Simulation summary

When Ga on Si's site at the Si core of the Frank partial of vacancy type in SiC in P63mc (4H polytype, Burgers vector 1/4[0001], line along ⟨11-20⟩, fault plane (0001), lowest core structure found, one defect per 12.3 Å of line) is calculated with HSE06 on r²SCAN geometries (remark: the same calculation in r2SCAN missed its lab check in Si; the clean core has a lower form, which was corrected for), the binding energy to the dislocation (positive if they attract, Fermi level 0.59 eV above the valence band) is 2.92 eV and the binding energy to the dislocation (positive if they attract, Fermi level 2.27 eV above the valence band) is 0.77 eV.